Simulation summary

Q: What does PBE0, of the electrons alone, at long wavelengths give for Cs3TaO4 [P63mc, #186]?
A: The double refraction is 0.030 and the optical index n is 1.590.

Task: estimate the r2SCAN, of the electrons alone, at long wavelengths result for SrAgP [P63/mmc, #194].
Answer: double refraction 0.677 and optical index n 3.302

Q: What does r2SCAN, of the electrons alone, at long wavelengths give for MgTeS3 [P63, #173]?
A: The double refraction is 0.357 and the optical index n is 2.607.

Q: What does r2SCAN, of the electrons alone, at long wavelengths give for Na4Ca(CN2)3 [Im-3m]?
A: The double refraction is 0.000 and the optical index n is 1.737.

Q: What does r2SCANh, of the electrons alone, at long wavelengths give for In2Po2O7 [Fd-3m]?
A: The double refraction is 0.000 and the optical index n is 2.431.

Q: What does r2SCANh, of the electrons alone, at long wavelengths give for Hf2(CN2)F6 [I222, #23]?
A: The double refraction is 0.311 and the optical index n is 1.795.

Q: What does HSEsol, of the electrons alone, at long wavelengths give for B3 aluminum antimonide?
A: The double refraction is 0.000 and the optical index n is 3.159.
Measurements on it find a refractive index of 3.4 (zincblende, 300 K).

Q: What does r2SCAN, of the electrons alone, at long wavelengths give for yttrium zirconate pyrochlore?
A: The double refraction is 0.000 and the optical index n is 2.090.

Task: estimate the r2SCAN, of the electrons alone, at long wavelengths result for ZnHfN2 [Pna21].
Answer: double refraction 0.069 and optical index n 2.475

Task: estimate the B3LYP, of the electrons alone, at long wavelengths result for Zn3BeSe4 [P-43m, #215].
Answer: double refraction 0.000 and optical index n 2.445

Task: estimate the HSE06, on the structure from r2SCAN+U, of the electrons alone, at long wavelengths result for copper(II) orthovanadate [P21/c, #14].
Answer: double refraction 0.207 and optical index n 2.142

Q: What does PBE0, of the electrons alone, at long wavelengths give for Ba7SrCaSi12O15(CN2)6N8 [P1, #1]?
A: The double refraction is 0.164 and the optical index n is 1.727.

Task: estimate the r2SCAN, of the electrons alone, at long wavelengths result for Na2Al4O7 [P-1, #2].
Answer: double refraction 0.012 and optical index n 1.667

Task: estimate the r2SCAN, of the electrons alone, at long wavelengths result for TiGeO4 [Pmmm, #47].
Answer: double refraction 0.226 and optical index n 2.340

Q: What does HSE06, of the electrons alone, at long wavelengths give for Bi3NbO7 [P-1]?
A: The double refraction is 0.075 and the optical index n is 2.353.

Q: What does HSE06, on the structure from r2SCAN+U, of the electrons alone, at long wavelengths give for CaCo3Ti4O12 [Im-3]?
A: The double refraction is 0.000 and the optical index n is 2.383.